Computed values

With PBEsol (partly with r2SCAN force constants) + T-matrix and Boltzmann transport, we obtain for the point defect Ag<sub>In</sub> in ZnInGaO<sub>4</sub> [R3m] (chemically ordered model, uncharged defects at 1E20/cm³, 2 unpaired e⁻ per defect) (remark: the same calculation in r2SCAN missed its lab check; leaves out scattering by the defect's spin or reorientation; the change in the bonds probably reaches beyond the atoms calculated; the real, disordered material conducts heat much less well) a mean phonon-defect scattering rate from the mass change alone (0.5 THz) of 6.4e-05 ns⁻¹, a mean phonon-defect scattering rate from the mass change alone (1 THz) of 0.0010 ns⁻¹, a mean phonon-defect scattering rate from the mass change alone (1.5 THz) of 0.0058 ns⁻¹, a mean phonon-defect scattering rate from the mass change alone (2 THz) of 0.019 ns⁻¹, a mean phonon-defect scattering rate from the mass change alone (3 THz) of 1.5 ns⁻¹ and a mean phonon-defect scattering rate from the mass change alone (4 THz) of 0.47 ns⁻¹.
With harmonic transition-state theory on r2SCAN+rVV10//rev-vdW-DF2, we obtain for dissociation of adsorbed O<sub>2</sub> into 2 adsorbed O on Rh(211) precovered with 1.7 MeCp per nm² (periodic surface cell of 1.78 square nanometres) (remark: the same calculation in rev-vdW-DF2 missed its lab check on clean surfaces' barriers; the layer rearranges into a lower form than its reference; it may split as it lands; the layer has a lower arrangement that the search missed; counts from the reactant's rearranged layer; the top may be too high, as its layer is in a higher form than the reactant's; the slab's lower magnetic state isn't used) a log10 of the forward rate constant in s⁻¹ (200 °C) of 10.3, a log10 of the forward rate constant in s⁻¹ (300 °C) of 10.8 and a log10 of the forward rate constant in s⁻¹ (400 °C) of 11.1.